Simulation summary

Formula, System, Method, Remark, ΔΦ [eV]
(111) face of bare iridium, "ordered monolayer of the alkyne C12H5F17 (R-C≡CH → RCC* + ½ H2, R = 1H,1H,2H,2H-perfluorodecyl), molecules packed at 2.24 per nm², 1 to a cell", r2SCAN+rVV10 on rev-vdW-DF2 geometries, this kind of calculation missed its lab check; such changes were mostly too negative, -0.51
(111) face of bare silver, "ordered monolayer of the phosphonic acid C10H6F17O3P (R-PO(OH)2 → RPO3* + H2, R = 1H,1H,2H,2H-perfluorodecyl), molecules packed at 2.32 per nm², 1 to a cell", rev-vdW-DF2, this kind of calculation missed its lab check; such changes were mostly too negative, 1.78